Calculated properties

At the r2SCAN, from the optical spectrum level, SrMgHg2 (P4/mmm) shows a plasma energy of the free electrons of 5.97 eV.
At the r2SCAN, from the optical spectrum level, CaPt2Si (P6222) shows a plasma energy of the free electrons of 2.65 eV.
At the PBEsol, from the optical spectrum level, Mg2PdGa (Fm-3m) (wavelength: 633, thickness: 10) shows a plasma energy of the free electrons of 7.56 eV.
At the PBEsol, from the optical spectrum level, W2BeB3 (Pmm2) (wavelength: 633, thickness: 10) shows a plasma energy of the free electrons of 6.80 eV.